{"formula": "ScF3(100) surface at a six-coordinate site", "case": "top Sc atom (originally bonded to 6 F) carrying 1 HCOO (the surface has 1 F fewer), 1.62 nm² supercell", "xc": "r2SCAN+rVV10", "atoms-in-molecules (AIM) Bader charge of Sc [e]": 2.27, "total ligand charge from Bader analysis [e]": -0.69, "outward displacement Δz of the scandium atom [Å]": -0.20, "minimum bond length of the Sc atom to the surface [Å]": 2.00, "N_b(Sc–surface), remaining": 5}
{"formula": "GaN(000-1) with adsorbed H", "case": "neutral Sc atom on Ga's site, 3/4 ML H, 1.05 nm² supercell", "xc": "r2SCAN+rVV10", "Bader charge of Sc in the first subsurface layer [e]": 1.91, "q_Bader(Sc), fourth atomic layer [e]": 1.91, "Sc Bader charge, sixth atomic layer [e]": 1.90}